{"formula": "FrCsTiCl6", "sg": "F-43m, cubic", "xc": "r2SCAN+D3(BJ)-ATM", "ε(0)": 5.8}